Computed values

[DFT (r2SCAN)] rhombohedral NpMg₃Cs₂F₁₂ (R3̄m): electron effective mass mn* (density of states) = 27 m₀, conduction band effective density of states Nc at room temperature = 3.5e+21 cm^-3, energy separation to the next conduction band of the same spin = 0.07 eV, density-of-states mass md* for holes = 24 m₀, Nv at room temperature = 2.9e+21 cm^-3, energy separation to the next valence band of the same spin = 0.17 eV